{"compound": "formation of [Ge(C₉H₆NO)(OH)₅]²⁻ from [Ge(OH)₆]²⁻ and C₉H₇NO in aqueous solution with release of H₂O", "system": "ligand, in any protonation state: 8-hydroxyquinolinate", "method": "ωB97M-V/C-PCM//B3LYP-D4 with no outer waters", "remark": "not checked against measurements, and ωB97M-V/SMD's mean absolute error on binding constants is 9.3 log units", "decadic logarithm of Keq at 25 °C": 0.4}
{"compound": "Si₂Ge≡Si• centre near the interface of SiO₂ on Si₀.₅Ge₀.₅(001) pseudomorphically strained to Si", "system": "0.8 Å into the Si0.5Ge0.5 from interface 2, total charge 0, reaction: Si• + HCl → Si-Cl + H", "method": "r²SCAN+rVV10", "remark": "one path at one site in one model; a route with other bond changes is lower; the released atom ends up bonded, not free; more than one step, with one saddle converged; not checked against measurements", "apparent reaction barrier measured from the isolated neutral dangling bond and gaseous HCl [eV]": 1.30}
{"compound": "GeS₂ (amorphous)", "system": "reaction Ge-S + NH3 → Ge-NH2 + H-S of one molecule with one Ge-S bond, at one typical 2.21 Å bond of the attacked GeS4 unit, leaving S shared by 2 Ge with a bond angle of 99°, product-state values", "method": "r²SCAN+rVV10", "remark": "a learned potential made the glass", "Ge···S separation of the attacked centre and the leaving atom [Å]": 3.21, "Ge···N separation of the attacked centre and the guest molecule's N [Å]": 1.82, "distance between the attacking molecule's nitrogen and the transferring hydrogen [Å]": 3.28, "S(leaving)–H(transferred) distance [Å]": 1.35}
{"compound": "a-In-Zn-O (cation ratio In:Zn = 1:2)", "system": "O atom (bonded to 1 In and 3 Zn; 3.75 Å from the defect) at interstitial H (charge -1; as a hydroxyl; nearest metals Zn at 2.5 Å, In at 2.8 Å, Zn at 2.9 Å, Zn at 3.1 Å and In at 3.1 Å)", "method": "LAK on r²SCAN geometries", "remark": "such values missed their lab check; a learned potential made the glass; it may ionize in a larger cell; metals trap two of the electrons, and in HSE06 such forms are almost never as stable as charge +1", "C_Q (e²qQ/h) of ¹⁷O [MHz]": 1.82}